CoPtGeSi (Pm, no. 6), (100) biaxial strain, ε = +1.5% by GGA-PBEsol -> longest Si–neighbour distance in the first coordination sphere 2.785 Å, lattice strain Δd/d0 of the (100) planes -1.203 %